DFT results

[r²SCAN+U] Rb7V2Cl11 (C2/m, no. 12): cell volume per atom = 29.2 Å³/atom
[r²SCAN+U] Sr2MnTcO6 (P-3m1, no. 164): magnetic moment per atom = 0.00 μB/atom
[HSE06] MgSnF6 (R-3, no. 148): calculated min. direct gap = 7.86 eV
[DD-RSH-CAM] NaAlSiS4 (I-4, no. 82): calculated DD-RSH-CAM direct–fundamental gap difference Eg,dir − Eg = 0.02 eV
[r²SCAN+rVV10] Cd3GaSb3 (C2221, no. 20): formation energy = -0.02 eV per atom
[r²SCAN+rVV10] wurtzite-stannite Cu2MnSiSe4: maximum local magnetic moment = 4.25 μ_B, μ_0M_s = 0.00 T, ferromagnetic stabilization energy relative to the lowest competing magnetic order = -6 meV per magnetic atom
[RPBE] Nb3Ni2Si (Fd-3m, no. 227), compare: mixture: V0 (RPBE) = 14.94 Å³/atom, energy of formation E_f at the RPBE level = -0.394 eV per atom
[r2SCAN] NaIrP (P4/nmm, no. 129): incompressibility = 77 GPa